We ran DFT (r2SCAN) on the VCoP (001) surface in Pnma (V termination above P) and found that its direction-averaged surface stress (tensile positive) is 1.5 N/m. When the Th2Ag (211) surface in I4/mcm (Ag termination above Th) is calculated with DFT (r2SCAN), the direction-averaged surface stress (tensile positive) is 1.1 N/m. When the (01-12) surface of Li3In2 in R-3m (ending in half a plane of Li over Li and In) is calculated with DFT (r2SCAN), the direction-averaged surface stress (tensile positive) is 0.2 N/m. When the ErNiSn (100) surface in Pnma (Er termination above NiSn) is calculated with DFT (r2SCAN), the direction-averaged surface stress (tensile positive) is 1.2 N/m.